| Crystal | Symmetry | Case | Theory | Remark | Result | lab value |
|---|---|---|---|---|---|---|
| alpha-Al<sub>2</sub>O<sub>3</sub> | - | Cu substituting for Al (Cu<sub>Al</sub>), 1 in every 16 substituted | PBEsol+U | - | total magnetization of the cell 2 Bohr magnetons; largest local spin magnetic moment μ<sub>spin</sub> 0.920 Bohr magnetons | - |
| UOS | P4/nmm, tetragonal | Br substituting for S (Br<sub>S</sub>), 1 in every 8 substituted | SCAN+rVV10 | doubtful: it includes the strain energy of another functional's geometry | substitution energy 0.8 eV | - |
| Se | P3<sub>1</sub>21, trigonal | substitutional Be (Be<sub>Se</sub>), doped with 11.1% beryllium | rev-vdW-DF2 | - | average distance from the impurity site to the 2 nearest atoms 2.222 Å; lattice volume change on a per-atom basis -4.121 % | - |
| MgZrN<sub>2</sub> | I4<sub>1</sub>/amd, tetragonal | - | r2SCAN | - | calculated band-gap energy 1.0 eV | - |
| CsY<sub>2</sub>F<sub>7</sub> | Cmmm, orthorhombic | neutral F vacancy (V<sub>F</sub>) (site 2 of 3), 40-atom simulation cell, with respect to the elemental phases | N12 | doubtful: it includes the strain energy of another functional's geometry | formation energy E<sub>f</sub> 7.2 eV | - |
| V3Mo2Rh | P4/mmm | (110) surface, 6.4 Å film | r2SCAN | - | vacuum work function 4.7 eV | - |
| Ir<sub>4</sub>Sb<sub>4</sub>Se<sub>3</sub>S | R3, rhombohedral | - | HSE06 | - | E<sub>f</sub> -0.7 eV per atom | - |
| TiRu6Si5 | Cmmm | (010) surface, 6.2 Å film | HSE06 | doubtful: it includes the strain energy of another functional's geometry | surface energy 2.0 J/m^2 | - |
| Ag<sub>3</sub>Cu<sub>4</sub> | R-3m, rhombohedral | (11-20) surface, thickness t = 6.8 Å | mBEEF | - | calculated band-gap energy 0.0 eV | - |
| ilmenite NiTiO<sub>3</sub> | R-3, rhombohedral | Pt substituting for Ni (Pt<sub>Ni</sub>), 1 in every 8 substituted | HSE06 | not the ground state | calculated energy separation between the highest filled and lowest empty states 1.788 eV; total magnetization of the cell 14 Bohr magnetons; largest local spin magnetic moment μ<sub>spin</sub> 1.738 Bohr magnetons | - |
| CsKRb<sub>2</sub>Ca<sub>4</sub>As<sub>4</sub> | I4mm, tetragonal | - | r²SCAN+rVV10 | - | average volume per atom 35 A^3/atom | - |
| V | Im-3m | (001) surface, 5.9 Å film | LDA | doubtful: it includes the strain energy of another functional's geometry | surface energy 3.1 J/m^2 | V (bcc, Im-3m): mean surface energy = 2.5 J/m² |